First-principles data

formula  symmetry  system  method  result
Mn2AlGe2  C2/m  NSP calculation  r²SCAN  cell volume per atom 13.9 Å³/atom
Fe2MoO4  C2/m  -  r²SCAN+U  net magnetization per magnetic atom after relaxation of the spin directions 0.12 μB